When a sheet of Zr2SSe3 (space group Pmn21) (1 layer) is calculated with r2SCAN+rVV10, the valence band maximum below the vacuum level is 6.08 eV.

We ran WC on the (010) face of MgHgS2 (space group Cm) (5.7 Å film) and found that its valence band maximum below the vacuum level is 5.43 eV.

We ran PBEsol on the (11-20) face of KLaSSe (space group R3m) (4.3 Å film) and found that its valence band maximum below the vacuum level is 4.78 eV.

We ran HSE12s on the (11-20) face of ZnMoF6 (space group R-3) (10.4 Å film) and found that its valence band maximum below the vacuum level is 7.86 eV.

When a nanosheet of ScOBr (space group Pmmn) (1 layer) is calculated with SCAN+rVV10, the valence band maximum below the vacuum level is 7.62 eV.

When the (100) face of KAg2VO4 (space group I-42m) (11.6 Å film) is calculated with HISS, the valence band maximum below the vacuum level is 6.67 eV.

When the (100) surface of Cs2SnBr4I2 (space group I4/mmm) (11.9 Å film) is calculated with GAM, the valence band maximum below the vacuum level is 6.12 eV.

When the (101) face of K3OBr (space group P4/mbm) (10.6 Å film) is calculated with HSE06, the valence band maximum below the vacuum level is 2.26 eV.

We ran HSEsol on a neutral O vacancy (V_O) (2-fold site) in a sheet of CuSO4 (24-atom cell) (remark: doubtful) and found that its valence band maximum below the vacuum level is 8.73 eV.

When the (11-20) face of AcGaF6 (space group R-3m) (7.1 Å film) is calculated with r2SCAN, the valence band maximum below the vacuum level is 9.57 eV.

We ran rVV10 on a nanosheet of W2Mo3S9Se (space group Cm) (1 layer) (remark: doubtful) and found that its valence band maximum below the vacuum level is 5.83 eV.

We ran optB88-vdW on the (010) face of MgAgInSe3 (space group Cm) (6.4 Å film) and found that its valence band maximum below the vacuum level is 5.63 eV.

When the (110) face of Hg2SSe (space group I-42d) (6.4 Å film) is calculated with r2SCAN+rVV10, the valence band maximum below the vacuum level is 5.60 eV.

When a (100) film of BiAlO3 (about 8 Å thick (on the ordered crystal's own axes), with La for the outermost Bi) is calculated with LDA, the valence band maximum below the vacuum level is 5.98 eV.

We ran vdW-DF2 on the (010) face of Cd3HgS3Se (space group Cm) (8.4 Å film) and found that its valence band maximum below the vacuum level is 6.20 eV.

When the (001) face of Tl2ZrBr6 (space group C2/m) (12.2 Å film) is calculated with r2SCAN, the valence band maximum below the vacuum level is 6.87 eV.

When the (11-20) face of CaZnAsH (space group R-3m) (10.2 Å film) is calculated with LDA, the valence band maximum below the vacuum level is 4.24 eV.

When the (110) face of Rb2PdF3Br (space group Amm2) (3.6 Å film) is calculated with vdW-DF-C09 (remark: doubtful: the cells may differ in a second way, such as a distortion that only some of them made, so their differences needn't come from the stated change), the valence band maximum below the vacuum level is 4.95 eV.

When the (11-20) face of YAlCO (space group P63mc) (5.1 Å film) is calculated with PBEsol, the valence band maximum below the vacuum level is 3.54 eV.

When the (10-11) face of Sr3Bi2 (space group R-3c) (10.4 Å film) is calculated with HSE06, the valence band maximum below the vacuum level is 3.65 eV.

We ran PBEsol on the (10-11) face of YAgSSe (space group R-3m) (11.2 Å film) and found that its valence band maximum below the vacuum level is 5.22 eV.

When the (11-20) face of Al4N2PAs (space group P3m1) (8.8 Å film) is calculated with HLE17, the valence band maximum below the vacuum level is 6.02 eV.

We ran PBEsol on a sheet of ZnB2C8N8 and found that its valence band maximum below the vacuum level is 9.77 eV.

We ran LDA on the (100) face of K2NiF4-type Ca2SiO4 (8.9 Å film) and found that its valence band maximum below the vacuum level is 4.19 eV.